Calculated properties

formula & space group & system & theory & remark & result \\
\hline
molecular H$_{2}$ interstitial defect in a-In$_{2}$O$_{3}$ & - & averaged over void-adjacent sites & HSE & a learned potential made the glass; not checked against measurements & lowest single-hop barrier (charge 0, H2 moves to another place) 0.69 eV \\
Fe_Ga near the a-SiO$_{2}$/a-InGaZnO$_{4}$ interface (model 2) & - & at a depth of 4.1 Å in amorphous InGaZnO$_{4}$ from interface 1 & HISS & one site in one model; shallow levels aren't counted; includes a wider rearrangement of the stack & stable charge with the Fermi level at the VBM of amorphous InGaZnO4 2 e \\
the product complex of the gas-phase ligand exchange ReCl5 + SiH2Cl2 → ReHCl4 + SiHCl3 & - & triplet & ωB97X-D3(BJ) & - & entropy at 298 K and 1 bar relative to the separated reactants -151.4 J/(mol K); total Hirshfeld charge on the first reactant's atoms -0.12 e; net spin population on the first reactant's atoms 2.01 \\
elementary step hfac* + CH$_{3}$OH* → H(hfac)* + CH$_{3}$O* over Ir(100) & - & Hhfac: hexafluoroacetylacetone (enol), hfac: hexafluoroacetylacetonate & rev-vdW-DF2 & not checked against measurements & reaction energy (each species adsorbed separately) -0.34 eV \\
(2×2)-O_hcp/Ru(0001) at θ_O = 0.25 & - & surface Ru atom (bonded to H and 9 Ru; 1.2 Å below the adsorbate-free surface's top heavy atom; one of 2 alike) beside intact adsorbed Hf(NEtMe)4, surface coverage 0.57 nm⁻² & r2SCAN on r2SCAN+rVV10 geometries & - & Bader charge of Ru (ground state) 0.01 e; Bader charge of Ru (with the core hole, counting its charge) -0.27 e \\
silicon (100) surface in the 2×1 reconstruction with one hydrogen atom bonded to each dimer atom & - & C atom (in C5H7NiO2; bonded to H and 2 C) of the adsorbed product of the step Si-H* + Ni(acac)2 → Si-Ni(acac)* + Hacac, surface coverage 0.85 nm⁻² & r2SCAN+rVV10 & the product may have lower forms & bond length C-H 1.08 Å; shortest bond length C-C 1.39 Å; longest bond length C-C 1.40 Å; height above the adsorbate-free surface's top heavy atom 3.6 Å \\
zinc-blende Si$_{0.5}$Ge$_{0.5}$ & F$\bar{4}$3m & P$_{Si}$-V$_{Si}$ associate, alloy with ordered site occupancy, spin-only moment 2 μ_B at charge state -1, 1 μ_B at charge state -2 & r²SCAN & the same atoms are lower as another defect; the spin is unsure; from an extrapolated curve; such barriers missed their lab check, and real ones can be far lower & classical capture barrier from the configuration-coordinate curves (electron capture at charge -1) 0.00 eV \\
hydroxyl-covered hexagonal La$_{2}$O$_{3}$(0001) bearing 10.0 OH groups per square nanometer & - & C atom (in C9H24HfN3; bonded to 3 H and C; one of 3 alike) of the adsorbed product of the step O-H* + Hf(NEtMe)4 → O-Hf(NEtMe)3* + HNEtMe, surface coverage 0.83 nm⁻² & HSE06 ΔSCF on r2SCAN+rVV10 geometries & not checked against measurements; one of several forms of this termination; the surface is metastable, as it has a lower form; the product may have lower forms; a little less sure, as it converged slowly & core-level C 1s binding-energy shift (relative to C bonded to 3 H and C in gaseous Hf(NEtMe)4) -1.23 eV \\
α-cristobalite SiO2(101) with 4.9 single silanols per nm² & - & C atom (in C5H12CuNO; bonded to 2 H, N and C) of the adsorbed product of the step O-H* + Cu(dmap)2 → O-Cu(dmap)* + Hdmap (dmap = 1-dimethylamino-2-propoxo), coverage 0.61 per nm² & HSE06 ΔSCF on r2SCAN+rVV10 geometries & not checked against measurements; the product may have lower forms & core-level C 1s binding-energy shift (relative to C bonded to 4 H in gaseous CH4) 1.13 eV \\
OsSi & Pm$\bar{3}$m & free-standing (100) slab, 1.03 nm thick,, conduction along [011] at 300 K, 7 layers of atoms, each face ending in silicon & r²SCAN & not checked against measurements; magnetic here, unlike the bulk, perhaps spuriously; functionals differ widely on its moments & ballistic conductance per width 7.39 G₀/nm; ballistic conductance per cross-sectional area 0.556 ×10¹⁵ S/m²; ratio to the bulk's ballistic conductance per area 1.22; ratio to the bulk's conductivity (at the same constant relaxation time) 0.602; share of the ballistic conductance in the majority spin channel 47 % \\
first transition state in the aqueous cleavage of the Si-O bond of Si(NH2)(OH)2-OSiH3 (a cluster model of silicon oxynitride) by HF with HCl & - & 3 further explicit waters, etchant at 1 mol/L, its parts already together, associative path; at this point: Si-F forms & B3LYP-D4/C-PCM & - & Si-O distance (bond to the leaving group) 1.612 Å; magnitude of the imaginary frequency 174 cm-1; Si-F distance (forming bond) 2.407 Å; angle between the forming bond and the bond to the leaving group 82 degrees \\
rutile SnO2 & P42/mnm & Cd on Sn's site, charge -1, spin 1/2, about C2h symmetry, nucleus: Sn with 6 O at 1.98 to 2.08 Å, 3.89 Å from the atom with the most spin, mean of 2 alike & DD-PBE0 on HSE06 geometries & - & net spin on the atom (in its Voronoi cell) 0.000 electrons \\
SiO$_{2}$/Si$_{0.75}$Ge$_{0.25}$(110) system with the in-plane lattice parameter fixed to that of Si & - & Si dangling bond (backed by three O) with added Cl (charge 0; 4.6 Å into the amorphous SiO2 from the interface; nearest its centre are Cl at 1.0 Å, Si at 1.0 Å and O at 2.1 Å) in a stack & PBEsol on HSE06 geometries & atoms' shifts narrowly missed their lab check; one small model of the interface & initial-state O 1s binding-energy shift caused by the defect (one atom 3.4 Å from the defect's centre) -0.08 eV; initial-state Si 2p binding-energy shift caused by the defect (one atom 3.4 Å from the defect's centre) -0.01 eV; initial-state Si 2p binding-energy shift caused by the defect (one atom 3.6 Å from the defect's centre) 0.02 eV; initial-state O 1s binding-energy shift caused by the defect (one atom 3.7 Å from the defect's centre, the lower in value of 2 sorts there) -0.03 eV; initial-state O 1s binding-energy shift caused by the defect (one atom 3.7 Å from the defect's centre, the higher in value of 2 sorts there) 0.07 eV; initial-state O 1s binding-energy shift caused by the defect (one atom 3.8 Å from the defect's centre) -0.04 eV \\
P21/c monoclinic Hf$_{0.5}$Zr$_{0.5}$O$_{2}$ with cation-site Gd (12.5%) and anion-site F (6.25%) & - & unstressed, disorder represented by a single Hf$_{14}$Zr$_{14}$Gd$_{4}$O$_{60}$F$_{4}$ quasirandom cell & HSE06 on r2SCAN+rVV10 geometries & not checked against measurements; 4f levels left out & highest filled level relative to the polar Pca21 phase's (aligned at the anions) 0.01 eV; lowest empty level relative to the polar Pca21 phase's (aligned at the anions) -0.13 eV \\
amorphous In-Ga-Zn oxide (In:Ga:Zn = 3:1:2) & - & Zn atom (bonded to 4 O; 3.23 Å from the defect) at an O vacancy (charge +2; the missing O was bonded to 3 In; nearest metals In at 2.5 Å, In at 2.6 Å, In at 3.0 Å, Zn at 3.2 Å and Zn at 3.4 Å) & r²SCAN & not checked against measurements; a learned potential made the glass; without the cell's charged background, about 0.2 eV higher per unit of positive charge; with the core hole its sign may differ & initial-state Zn 1s binding-energy shift (relative to its element's mean in the defect-free film) 0.42 eV; initial-state Zn 1s binding-energy shift (relative to the same atom without the defect) 0.13 eV \\
gas-phase ligand exchange TaH3Cp2 + AlH3 → TaH4Cp + AlH2Cp & - & - & ωB97X-D3(BJ) & - & reaction entropy at 298 K and 1 bar 70.6 J/(mol K); zero-point contribution to the reaction enthalpy -5.4 kJ/mol \\